| formula | space group | system | method | remark | result |
|---|---|---|---|---|---|
| Zn2GaPN4 | I-42m | - | HSE06 hybrid DFT | - | computed minimum vertical gap between the valence and conduction bands 3.77 eV; computed fundamental gap including spin–orbit effects 3.27 eV; crystal density 5.64 g/cm³; energy relative to competing phases 60 meV/atom |
| La1 Mg12 | No. 139 | - | r2SCAN meta-GGA | - | enthalpy of formation -0.07 eV/atom |
| V3SiC2 | P63/mmc | - | r2SCAN meta-GGA | - | enthalpy of formation -0.57 eV/atom |
| MnCrVO6 | P42nm | - | r²SCAN+U | the magnetic order is undecided | largest atomic magnetic moment 2.57 Bohr magnetons; volume magnetization μ0M 0.00 T; magnetic energy difference ΔE = E_other − EFM (lowest-energy other order) -1 meV per magnetic atom |
| B2 Cu2 Se3 Te1 | No. 4 | - | HSE06 hybrid DFT | - | net magnetic moment μ 0.00 μB/atom |
| Ca1 Cd1 O6 Ti2 | No. 11 | - | r²SCANh | - | computed bandgap 3.53 eV |
| O6 Pt2 Sn1 | No. 6 | - | Slack's formula on r²SCAN's elastic constants | - | lattice thermal conductivity estimated with the Slack equation at room temperature 1.7 W/m·K |
| Au1 Mn3 Te4 Tl1 | No. 46 | - | r²SCAN+rVV10 | - | modulus of rigidity (G) 8 GPa; E 21 GPa |
| As4 Ga2 Hg1 Si1 | No. 82 | temperature: 300, grain: 50 | Boltzmann equation in PET-MAD, on a structure that the potential relaxed and DFT didn't | - | average κL at room temperature (MLIP, BTE) 7.04 W/m·K; MLIP-BTE lattice thermal conductivity κL in the best-conducting direction at room temperature 7.68 W/m·K; lattice contribution to the thermal conductivity at room temperature, minimized over direction (Boltzmann equation, ML interatomic potential) 5.75 W/m·K; anisotropy factor κ_lat(max)/κ_lat(min) at room temperature from the BTE with MLIP force constants 1.34; average isotopically pure lattice thermal conductivity at room temperature (BTE, machine-learning potential) 7.10 W/m·K; mean relative phonon linewidth at room temperature (BTE, machine-learning potential) 0.90 % |
| S1 Se2 Zr3 | No. 189 | - | r²SCAN+rVV10 | - | net magnetic moment μ 0.00 μB/atom |
| La5 Pd4 S1 | No. 71 | spin-orbit: if heavy | r2SCAN meta-GGA | - | Allen-Dynes logarithmic average frequency ωln (r2SCAN, any SOC correction included) 8.9 meV; clean-limit λL (r2SCAN, SOC-corrected where applicable) 78 nm; coherence length ξ of the defect-free superconductor from r2SCAN, with any correction for spin-orbit interaction 203 nm; spread of the SC gap Δ(k) over the FS (r2SCAN, incl. any SOC correction) 29 %; λ⟨ω²⟩ (r2SCAN, with any SOC correction) 72 meV² |
| Co4Ni3Cu | I4/mmm | - | r2SCAN meta-GGA | - | enthalpy of formation 0.05 eV/atom |
| Ba1 Fe6 Ir2 Sb24 Th1 | No. 148 | - | r2SCAN meta-GGA | - | volume 22.9 Å³ per atom |
| As4 Ga2 Ge1 Hg1 | No. 82 | - | HSE06 hybrid DFT | - | computed minimum vertical gap between the valence and conduction bands 0.08 eV; computed fundamental gap including spin–orbit effects 0.00 eV; crystal density 6.13 g/cm³; energy relative to competing phases 39 meV/atom |
| C1 Hf4 N3 | No. 123 | - | r2SCAN meta-GGA | - | net magnetic moment μ 0.00 μB/atom |
| Au2 Hg1 Zn2 | No. 139 | - | r²SCAN+rVV10, from the Fermi surface | - | directionally averaged Drude plasma energy 8.50 eV |
| P1 Sb1 | No. 160 | - | r²SCAN+rVV10 | - | crystal density 5.47 g/cm³; cohesive energy 3.09 eV/atom; DOS at EF 0.076 per eV per atom |
| BaCuO2 | Cmcm | - | r²SCAN+U | - | crystal density 5.86 g/cm³; energy relative to competing phases -25 meV/atom |
| Se3 Si2 | No. 162 | - | r2SCAN meta-GGA | - | enthalpy of formation -0.46 eV/atom |
| I2 Pt1 | No. 229 | - | r2SCAN meta-GGA | - | modulus of rigidity (G) 8 GPa; E 21 GPa |
| As4 Mg1 Ni6 | No. 187 | - | r2SCAN meta-GGA | - | net magnetic moment μ 0.00 μB/atom |
| Al2 As10 Au3 Ga1 Li10 Zn4 | No. 5 | - | HSE06 hybrid DFT | - | volume 17.7 Å³ per atom |
| IrPtGa3 | P-4c2 | - | r2SCAN meta-GGA | - | crystal density 12.49 g/cm³; energy relative to competing phases 40 meV/atom; cohesive energy 4.82 eV/atom; DOS at EF 0.12 per eV per atom |
| Fe1 N2 Ta1 | No. 194 | - | r2SCAN meta-GGA | - | largest atomic magnetic moment 3.58 Bohr magnetons; volume magnetization μ0M 0.00 T; magnitude of the spin polarisation P at the Fermi energy 0.00 %; magnetic energy difference ΔE = E_other − EFM (lowest-energy other order) -30 meV per magnetic atom |